First-principles data

When the (103) surface plane of C3 Hf1 Ti2 (Immm) is calculated with r2SCAN, the work function is 4.39 eV.
We ran r2SCAN on the (0001) surface plane of Ir11 W1 (P-3m1) and found that its work function is 5.40 eV.
When the (041) surface plane of S1 Ti3 (Cmcm) is calculated with r2SCAN, the work function is 3.83 eV.
When the (0001) surface plane of dimolybdenum trioxide (R-3c) is calculated with r2SCAN, the work function is 4.61 eV.